Computed values

* Ba2SrTi3O9 in P4mm, No. 99, ε_biax = +1.5% in the (100) plane: rigid-ion Morse (force field) (remark: doubtful) strain energy per atom 3.709 meV/atom, direction-averaged in-plane stress σ_ip (positive for tension) 3.074 GPa
* NbSiC2 in P63mc, No. 186, under an applied pressure of 5 GPa: PET-OMAD-S (machine-learned potential) V/N 11.9 A^3/atom
* CaCdAsCl in P-6m2, No. 187: MACE-MPA-0 (machine-learned potential) elastic stiffness constant C44 9.97 GPa, Poisson's ratio (Voigt–Reuss–Hill average) 0.364, v_L (polycrystal) 4.004 km s⁻¹, transverse sound velocity v_t of the polycrystalline aggregate 1.850 km s⁻¹, θ_D from the mean sound velocity 202.0 K
* ScAlN2 in P4/mmm, No. 123, ε_biax = -0.8% in the (110) plane: PBEsol harmonic mean of the directional hole effective masses 0.260 mₑ, strain energy per atom 2.023 meV/atom, direction-averaged in-plane stress σ_ip (positive for tension) -3.952 GPa
* CoNi2RhAl4 in Imma, No. 74: PBEsol V/N 12.1 A^3/atom
* NaNbO3 (sodium niobate) in R3c, No. 161: PBEsol total energy with respect to the R-3 structure 3.12 meV/atom
* PbTiBr6 in P312, No. 149: rev-vdW-DF2 (remark: without LO-TO splitting) highest-frequency Γ mode without LO–TO splitting 233 cm⁻¹
* BiSb (bismuth antimonide) in Fm-3m, No. 225: LDA E_form 0.04 eV/atom